First-principles data

RuRhPt4 [P4/mmm, no. 123] was studied in DFT-r2SCAN, where its resistivity times mean free path along worst axis equals 15.5 ×10⁻¹⁶ Ω m².
Within r2SCAN+rVV10, Mg2I3Br [C2/m] is found to have a formation energy of -1.3 eV per atom.
Within DFT-r2SCAN, Sr2Ni4Ga3Sn [P-4m2] is found to have an electrons per atom (filled shells, Ni 3d) of 9.0, a band centre from the Fermi level (filled shells, Ni 3d) of -1.68 eV, an electrons per atom (filled shells, Ga 4s) of 1.4, a band centre from the Fermi level (filled shells, Ga 4s) of -6.42 eV, an electrons per atom (filled shells, Ga 4p) of 2.5 and a band centre from the Fermi level (filled shells, Ga 4p) of -2.53 eV.
Within r2SCAN+rVV10, the Mössbauer hyperfine parameters of 121Sb in SbHSF10 [P2_1/c, no. 14] is found to have an isomer shift against InSb (Sb) of 9.95 mm/s, a quadrupole coupling (Sb) of -2.56 mm/s, a field gradient Vzz (Sb) of 5.85 ×10²¹ V/m² and a field gradient's asymmetry (Sb) of 0.96.
Ba2Ta2O7 [Cmcm] was studied in r2SCAN shifted to the HSE06 gap, where its refractive index at long wavelengths equals 2.04, its electronic permittivity equals 4.16, its refractive index at 589 nm equals 2.09, its birefringence at long wavelengths equals 0.071, its birefringence at 589 nm equals 0.077 and its Abbe number equals 33.
Within DFT-r2SCAN, α-trilithium borate is found to have a nearest neighbours (B–O) of 1.37 Å and a nearest neighbours (Li–O) of 1.93 Å.
Within r2SCAN+SOC, Rh2CrSn [I4/mmm] is found to have a magnetic anisotropy constant of -2.74 MJ/m³ and a magnetic anisotropy energy of -1.0 meV per magnetic atom.
La4O4BrCl3 [P4mm, no. 99] was studied in r2SCAN shifted to the HSE06 gap, where its refractive index at 589 nm (across c) equals 2.02 and its refractive index at 589 nm (along c) equals 1.99.
Within r2SCAN+U, Ca2ZrMoO6 [P21/c] is found to have a mean electron effective mass of 1.60 electron masses.
Hf4GeAs3 [P-3m1, no. 164] was studied in DFT-r2SCAN, where its states at the Fermi level equals 0.32 per eV per atom.
Within DFT-HSE06, BaAlF5 (barium aluminum pentafluoride) [C2/c, no. 15] is found to have a calculated least direct gap of 9.13 eV and a calculated band gap with spin-orbit coupling of 9.13 eV.
Ca2Zn3Ga4Al [P-4m2, no. 115] was studied in DFT-r2SCAN, where its elastic constant (C11) equals 123 GPa, its elastic constant (C12) equals 22.9 GPa, its elastic constant (C13) equals 47.6 GPa, its elastic constant (C33) equals 129 GPa, its elastic constant (C44) equals 46.4 GPa and its elastic constant (C66) equals 39.5 GPa.
SrNiN3 [C2/m, no. 12] was studied in r2SCAN+SOC, where its valence spin splitting equals 0.00 meV, its valence spin splitting coefficient α equals 0.00 eV Å, its conduction spin splitting equals 0.00 meV and its conduction spin splitting coefficient α equals 0.00 eV Å.
Ca6Sn2O [Fm-3m] was studied in DFT-r2SCAN, where its volume equals 26 Å³ per atom.
MgNiPt6 [P4/mmm] was studied in DFT-r2SCAN, where its quadrupole coupling size (Ni) equals 35.8 MHz and its highest NQR line (Ni) equals 18.0 MHz.
Within r2SCAN+rVV10 shifted to the HSE06 gap, C5H12CuN2O4 [P-1, no. 2] is found to have a refractive index at 589 nm (at 42° from c) of 1.62, a refractive index at 589 nm (at 53° from c) of 1.66 and a refractive index at 589 nm (at 39° from a) of 1.73.
ScHfRuAl [P4mm, no. 99] was studied in DFT-r2SCAN, where its electrons per atom (filled shells, Al 3p) equals 2.4 and its band centre from the Fermi level (filled shells, Al 3p) equals -3.05 eV.
Within r2SCAN+rVV10, K2USn2S6 [C2/m, no. 12] is found to have a distance to the next valence band of 0.38 eV.
Ba4MgSn3O12 [Im-3m] was studied in DFT-r2SCAN, where its colour CIELAB (L*) equals 27, its colour CIELAB (a*) equals -2, its colour CIELAB (b*) equals -10 and its colour CIELAB (C*) equals 10.
Within r2SCAN+rVV10, K2LiGdCl6 [Fm-3m] is found to have a formation energy of -2.4 eV per atom.
Within r2SCAN+rVV10, the Mössbauer hyperfine parameters of 121Sb in Cs4BiSbCl12 [I4_1/amd, no. 141] is found to have an isomer shift against InSb (Sb) of 4.23 mm/s, a quadrupole coupling (Sb) of -0.22 mm/s, a field gradient Vzz (Sb) of 0.49 ×10²¹ V/m² and a field gradient's asymmetry (Sb) of 0.00.
Within DFT-r2SCAN, Ba2SrCu2HgO6 [P4/mmm, no. 123] is found to have an electron mass (in the ab plane) of 0.59 m_e and an electron mass (along c) of 30 m_e.
C4H4Br4O4Pb3 [Pbcn, no. 60] was studied in r2SCAN shifted to the HSE06 gap+SOC, where its refractive index at 589 nm (along a) equals 2.26, its refractive index at 589 nm (along b) equals 2.26 and its refractive index at 589 nm (along c) equals 2.29.
Y2AuAs [Cmcm, no. 63] was studied in DFT-r2SCAN, where its bulk modulus equals 84 GPa.
Sr3Rh3Zn [Cmcm, no. 63] was studied in DFT-r2SCAN, where its reflectance (450 nm) equals 46 %, its reflectance (550 nm) equals 52 %, its reflectance (633 nm) equals 54 % and its reflectance (650 nm) equals 54 %.
Y2AgIn3 [P3m1, no. 156] was studied in DFT-r2SCAN, where its states at the Fermi level equals 0.17 per eV per atom.
FeNiRhCu [F-43m] was studied in DFT-r2SCAN, where its interband ε2 (0.5 eV) equals 23, its interband ε2 (0.75 eV) equals 42, its interband ε2 (1 eV) equals 48, its interband ε2 (1.25 eV) equals 42, its interband ε2 (1.5 eV) equals 36 and its interband ε2 (2 eV) equals 38.
Sc3Ru2Al [P4/mmm] was studied in DFT-r2SCAN, where its formation energy equals -0.6 eV per atom.
Within r2SCAN+rVV10, Tb2Te3 (terbium sesquitelluride) [Fddd, no. 70] is found to have a formation energy of -1.7 eV per atom.
Within r2SCAN+rVV10, C7H15ClN2O [P21] is found to have an energy above hull of 179 meV/atom, a cohesive energy of 4.19 eV/atom and a density of 1.27 g/cm³.
Within DFT-HSE06, RbFePaO4 [Imma, no. 74] is found to have a calculated least direct gap of 3.59 eV and a calculated band gap with spin-orbit coupling of 3.51 eV.
Within DFT-r2SCAN, Ag3GaAl [Cmcm] is found to have a permittivity at 633 nm (ε1) of -19 and a permittivity at 633 nm (ε2) of 20.